{"formula": "alpha-silicon nitride", "case": "Naᵢ defect", "xc": "hybrid DFT (HSE06)", "remark": "the carriers may be the host's own; a lower state may be missing; a further charge may be stable; this method missed its lab check", "stable dopant charge state q (the only one) [e]": 1}
{"formula": "ordered Ge₀.₂₅Si₀.₇₅", "sg": "P4̄m2", "case": "Ru(Ge) defect, ordered phase of the alloy", "xc": "r2SCAN with HSE06 band edges", "remark": "a further charge may be stable; this method missed its lab check", "stable dopant charge state q (the only one) [e]": 0.00}
{"formula": "2H-molybdenum(IV) sulfide", "sg": "P6₃/mmc", "case": "O(S) defect", "xc": "DD-RSH-CAM", "stable dopant charge state q (the only one) [e]": 0.00}
{"formula": "alpha-germanium monotelluride", "case": "Zn(Ge) defect", "xc": "DD-RSH-CAM", "remark": "a further charge may be stable; this method missed its lab check", "stable dopant charge state q (the only one) [e]": 0.00}
{"formula": "zinc-blende aluminium phosphide", "case": "In(Al) defect", "xc": "hybrid DFT (HSE06)", "stable dopant charge state q (the only one) [e]": 0.00}
{"formula": "gallium(III) arsenide", "case": "Er(Ga) defect", "xc": "DD-RSH-CAM", "remark": "a further charge may be stable", "stable dopant charge state q (the only one) [e]": 0.00}
{"formula": "ordered In₀.₇₅Al₀.₂₅As", "sg": "P4̄3m", "case": "La(Al) defect, ordered phase of the alloy", "xc": "hybrid DFT (HSE06)", "stable dopant charge state q (the only one) [e]": 0.00}
{"formula": "2H-tungsten diselenide", "case": "Ptᵢ defect", "xc": "DD-RSH-CAM", "remark": "a lower state may be missing; a further charge may be stable; this method missed its lab check", "stable dopant charge state q (the only one) [e]": 0.00}
{"formula": "C", "sg": "Fd-3m", "case": "interstitial O", "xc": "DD-RSH-CAM", "remark": "a further charge may be stable; a lower state may be missing; this method missed its lab check", "stable dopant charge state q (the only one) [e]": 0.00}
{"formula": "silicon", "case": "Pb(Si) defect", "xc": "r2SCAN with HSE06 band edges", "stable dopant charge state q (the only one) [e]": 0.00}
{"formula": "tetragonal perovskite lead titanium oxide", "case": "Hf(Ti) defect", "xc": "r2SCAN with HSE06 band edges", "stable dopant charge state q (the only one) [e]": 0.00}
{"formula": "indium(III) antimonide", "case": "Y(In) defect", "xc": "hybrid DFT (HSE06)", "remark": "this method missed its lab check", "stable dopant charge state q (the only one) [e]": 0.00}
{"formula": "CuAu-ordered GaAlAs2", "sg": "P-4m2", "case": "B on Al's site, an ordered alloy", "xc": "r2SCAN with HSE06 band edges", "stable dopant charge state q (the only one) [e]": 0.00}
{"formula": "zinc(II) selenide", "case": "S(Se) defect", "xc": "r2SCAN with HSE06 band edges", "stable dopant charge state q (the only one) [e]": 0.00}
{"formula": "ordered InAs₀.₂₅P₀.₇₅", "sg": "P4̄3m", "case": "Oᵢ defect, ordered phase of the alloy", "xc": "r2SCAN+rVV10 with HSE06 band edges", "remark": "a lower state may be missing", "stable dopant charge state q (the only one) [e]": 0.00}
{"formula": "indium(III) arsenide", "case": "Arᵢ defect", "xc": "DD-RSH-CAM", "remark": "a lower state may be missing; this method missed its lab check", "stable dopant charge state q (the only one) [e]": 0.00}
{"formula": "wurtzite InN", "sg": "P63mc", "case": "Y on In's site", "xc": "r2SCAN with HSE06 band edges", "remark": "this method missed its lab check", "stable dopant charge state q (the only one) [e]": 0.00}
{"formula": "α-bismuth(III) telluride", "case": "As(Bi) defect", "xc": "hybrid DFT (HSE06)", "remark": "this method missed its lab check", "stable dopant charge state q (the only one) [e]": 0.00}
{"formula": "zinc-blende boron phosphide", "case": "Al(B) defect", "xc": "hybrid DFT (HSE06)", "stable dopant charge state q (the only one) [e]": 0.00}
{"formula": "zircon (ZrSiO₄)", "case": "Hf(Zr) defect", "xc": "r2SCAN with HSE06 band edges", "stable dopant charge state q (the only one) [e]": 0.00}
{"formula": "rutile titania", "case": "Zr(Ti) defect", "xc": "r2SCAN with HSE06 band edges", "stable dopant charge state q (the only one) [e]": 0.00}
{"formula": "sinoite (disilicon dinitride oxide)", "case": "Liᵢ defect", "xc": "DD-RSH-CAM", "remark": "a lower state may be missing; the carriers may be the host's own; a further charge may be stable; this method missed its lab check", "stable dopant charge state q (the only one) [e]": 1}
{"formula": "α-stannous oxide", "case": "Pt(Sn) defect", "xc": "DD-RSH-CAM", "remark": "a further charge may be stable; this method missed its lab check", "stable dopant charge state q (the only one) [e]": 0.00}
{"formula": "zinc-blende Ge₀.₅Si₀.₅", "case": "Pdᵢ defect", "xc": "DD-RSH-CAM", "remark": "a lower state may be missing; a further charge may be stable; this method missed its lab check", "stable dopant charge state q (the only one) [e]": 0.00}
{"formula": "rutile germanium oxide", "case": "Hf(Ge) defect", "xc": "hybrid DFT (HSE06)", "stable dopant charge state q (the only one) [e]": 0.00}
{"formula": "α-arsenic(III) telluride", "case": "Al(As) defect, 4i Wyckoff site, 6 Te neighbours, mean distance 2.88 Å", "xc": "hybrid DFT (HSE06)", "remark": "a further charge may be stable; this method missed its lab check", "stable dopant charge state q (the only one) [e]": 0.00}
{"formula": "cristobalite-like germanium diselenide", "sg": "I4̄2d", "case": "Si(Ge) defect", "xc": "r2SCAN+rVV10 with HSE06 band edges", "remark": "a further charge may be stable", "stable dopant charge state q (the only one) [e]": 0.00}
{"formula": "zinc-blende AlAs", "sg": "F-43m", "case": "B on Al's site", "xc": "hybrid DFT (HSE06)", "stable dopant charge state q (the only one) [e]": 0.00}
{"formula": "monoclinic As2Se3", "sg": "P21/c", "case": "Sb on As's site, on the 4e site with 3 Se neighbours at a mean 2.43 Å", "xc": "r2SCAN+rVV10 with HSE06 band edges", "stable dopant charge state q (the only one) [e]": 0.00}
{"formula": "4H-SiC", "sg": "P63mc", "case": "Zr on Si's site, on the 2a site with 4 C neighbours at a mean 1.88 Å", "xc": "DD-RSH-CAM", "stable dopant charge state q (the only one) [e]": 0.00}
{"formula": "tetragonal zirconium oxide", "case": "Y(Zr) defect", "xc": "r2SCAN with HSE06 band edges", "remark": "a further charge may be stable; this method missed its lab check", "stable dopant charge state q (the only one) [e]": -1}
{"formula": "gallium(III) nitride", "case": "In(Ga) defect", "xc": "r2SCAN with HSE06 band edges", "stable dopant charge state q (the only one) [e]": 0.00}